Simulation summary

Within r2SCAN on r2SCAN+rVV10 geometries, a surface O atom (bonded to H and Si, and to Hf of the adsorbate; donating an H bond to O; 0.1 Å above the adsorbate-free surface's top heavy atom) beside the adsorbed product of the step O-Hf(NEtMe)3* + glycol → O-Hf(NEtMe)2(OCH2CH2OH)* + HNEtMe (earlier: Hf(NEtMe)4 binds at O-H and loses NEtMe as HNEtMe) on α-cristobalite SiO2(101) with 4.9 single silanols per nm² (coverage 0.61 per nm²) (remark: the product may have lower forms) is found to have a net Bader charge of the oxygen atom in the ground state of -1.49 e and a Bader atomic charge q(O) in the core-hole final state, hole charge counted of -0.88 e.